Crystal & Symmetry & Case & Method & Remark & Result \\
\hline
La2NiCu3Si4 & P-4m2 & - & DFT-r2SCAN & - & mean atomic volume 17 Å³/atom \\
GeICl & Pnma & - & DFT-HSE06 & - & computed E_gap 3.3 eV \\
thorium ruthenium arsenide Th4Ru7As6 & Im-3m & gap: HSE06, wavelength: 365, period: 100, width: 30, height: 150 & PBEsol, with independent particles & - & index of refraction of the film at 365 nm 3.28; film k at 365 nm 2.50 \\
NaLaPt2O6 & R3 & - & DFT-r2SCAN & - & mean atomic volume 13 Å³/atom \\
lutetium copper telluride LuCuTe2 & P3m1 & temperature: 300 & DFT-r2SCAN & - & highest principal lattice thermal conductivity (LTC) at room temperature from an r2SCAN phonon BTE calculation 3.35 W/(m·K); average LTC at room temperature excluding isotope scattering, from r2SCAN Boltzmann transport calculations 3.18 W/(m·K); Γ_4ph/Γ_total of heat-carrying phonons at room temperature (r2SCAN, BTE) 11.6 %; phonon MFP at 50% of cumulative κL at room temperature from the Boltzmann transport equation with r2SCAN 73.5 nm; BTE-calculated LTC along the a axis at room temperature using r2SCAN 3.35 W/(m·K); b-axis κl at room temperature obtained by solving the BTE with the r²SCAN functional 3.35 W/(m·K) \\
Ge5S6 & F-43m & - & DFT-r2SCAN & - & mean atomic volume 27 Å³/atom \\
VOF & I4/m & temperature: 300 & DFT-HSE06 & - & 4-phonon scattering normalised by total scattering for heat-transporting modes at room temperature (phonon Boltzmann equation, HSE06 hybrid DFT) 5.5 %; MFP below which phonons contribute 50% of κ_lat at room temperature (HSE06, BTE) 27.2 nm \\
9R-BaRuO3 & R-3m & double counting: fixed, bands: r2scan, kelvin: 600 & r2SCAN+DMFT at 600 K with no U on the anions and a fixed double counting, paramagnetic, with an assumed rate for phonons & with mostly assumed scattering & ρ (paramagnetic, DMFT, T = 600 K) 225 uOhm cm; thermopower S (DMFT, PM phase, 600 K) 35 μV/K \\
Sc2Mo3GeB2 & I-42m & - & DFT-r2SCAN & - & magnetic moment per atom 0.0 Bohr magnetons per atom \\
Ag3In8Ga intermetallic & C2 & - & DFT-r2SCAN & - & second-largest principal plasma energy ħω_p as a fraction of the largest 0.94; fraction of incident solar radiation absorbed by a flat surface 20 %; T_vis (daylight, 10 nm thick film) 14 %; plasmonic FOM (−Re ε/Im ε) at 633 nm 1.13; reflectivity at 633 nm 81 %; difference in reflectivity between polarization directions at a wavelength of 633 nm 4 points \\
BeWO(PO4)2 & P2/c & - & DFT-HSE06 & - & computed E_gap 3.9 eV \\
Zr3Mo3Sb4Te10 & R3m & - & r2SCAN+rVV10 & - & magnetic moment per atom 0.0 Bohr magnetons per atom \\